formula  space group  case  method  remark  result
2H-tungsten disulphide  -  tantalum-vacancy pair (Ta_{W}–V_{W}), 2H polytype, at the measured lattice, charge -1, atom: S with 1 W at 2.37 Å and 1 Ta at 2.40 Å, 2.4 Å from the defect  PBEsol ΔSCF on r²SCAN geometries  such values missed their lab check, which had only other elements; less sure, as charge may have moved towards the hole  core-level S 2p binding-energy shift (relative to the perfect crystal) -1.76 eV
4H-silicon carbide  -  sulfur-vacancy pair (S_{C}–V_{C}), 4H polytype, charge +2, on the C site with 4 Si at 1.89 Å and the C site with 4 Si at 1.88 to 1.90 Å, atom: S with 4 Si at 2.17 to 2.39 Å, part of the defect  r²SCAN ΔSCF  such values missed their lab check, which had only other elements  core-level S 2p binding-energy shift (relative to S on C's site at charge +2) -0.40 eV; initial-state part of the S 2p shift (relative to S on C's site at charge +2) -0.26 eV; final-state (screening) part of the S 2p shift (relative to S on C's site at charge +2) -0.14 eV
wurtzite AlN  P63mc  B on Al's site next to S on N's site, charge +1, atom: S with 1 B at 2.06 Å and 3 Al at 2.23 to 2.26 Å, part of the defect  r²SCAN ΔSCF  such values missed their lab check, which had only other elements  core-level S 2p binding-energy shift (relative to S on N's site at charge +1) -0.14 eV; initial-state part of the S 2p shift (relative to S on N's site at charge +1) 0.01 eV; final-state (screening) part of the S 2p shift (relative to S on N's site at charge +1) -0.15 eV
amorphous Al2O3 on monolayer MoS2  -  S atom (bonded to 1 S at 2.02 Å and 3 Mo at 2.39 to 2.40 Å; bonded to the added S; 1.4 Å into the monolayer MoS2 from the interface) at S on O's site (charge +2; 0.6 Å into the amorphous Al2O3 from the interface) in a stack  r²SCAN ΔSCF on HSE06+D3(BJ) geometries  atoms' shifts narrowly missed their lab check; one small model of the interface; includes a wider rearrangement of the stack; atoms move off their sites  core-level S 2p binding-energy shift (relative to the mean line inside the monolayer MoS2 without the defect) 2.37 eV